Within r²SCAN, La11Pd4Ag9 (space group Cmmm) is found to have an average volume per atom of 26.0 Å^3/atom.